## RbK3Cd2Pb2 (Pm)
DFT-r2SCAN results
splitting of the top two valence bands: 0.40 eV

## AgPb4O4Cl (P4/n)
r2SCAN+rVV10 results
splitting of the top two valence bands: 0.21 eV

## C7H8ClNO (P21/c)
r2SCAN+rVV10 results
splitting of the top two valence bands: 0.00 eV

## C16H12BrN3S (P-1)
r2SCAN+rVV10 results
splitting of the top two valence bands: 0.29 eV

## InGa2AlSe6 (C2/c)
r2SCAN+rVV10 results
splitting of the top two valence bands: 0.06 eV

## LiLaHf2N4 (Cmcm)
DFT-r2SCAN results
splitting of the top two valence bands: 0.01 eV

## BaPdH2Cl8 (P-1)
r2SCAN+rVV10 results
splitting of the top two valence bands: 0.23 eV

## Ac2SeS2 (P-3m1)
r2SCAN+rVV10 results
splitting of the top two valence bands: 0.41 eV